crystal; space group; system; functional; remark; top zone-centre optical mode [cm^-1]
tetragonal Al2 As1 B1 P2; I-4m2; -; PET-OMat-S (machine-learned potential); without LO-TO splitting; 627
cubic Al1 Cu1 Ni1 Zr1; F-43m; biaxially strained by +0.75% in the (001) plane; MACE-MPA-0 (machine-learned potential); without LO-TO splitting; 267
SiSe2F5; C2/m; -; r²SCAN+D3(BJ); without LO-TO splitting; 830
rhombohedral Hf2 In1 N1; R3m; -; PET-OMat-S (machine-learned potential); without LO-TO splitting; 503
orthorhombic ordered Nb0.5Ta0.5Mo2; Cmmm; -; PET-OMat-S (machine-learned potential); without LO-TO splitting; 258
Hf5Mo; Cmmm; on the lattice of Ta5Mo; GGA-PBEsol; without LO-TO splitting; 209
tI16-B2CO; -; at p = 2.5 GPa; GGA-PBEsol; without LO-TO splitting; 1219
PbCO2Cl; C2/m; +1% biaxial strain in the (010) plane; r²SCAN; without LO-TO splitting; 1651
GeSi7; Cm; -; PBEsol+SOC; without LO-TO splitting; 501
hexagonal close-packed Ru; -; uniaxial ε_[11-20] = +3%, ε⊥ = 0; PET-OMAD-S (machine-learned potential); without LO-TO splitting; 249
tetragonal Pd5 Ti3; P4/mmm; biaxially strained by -0.8% in the (110) plane; PET-MAD-S 1.6 (machine-learned potential); without LO-TO splitting; 241
hexagonal Ag1 Rb1 Se1; P63/mmc; -; r²SCAN; without LO-TO splitting; 144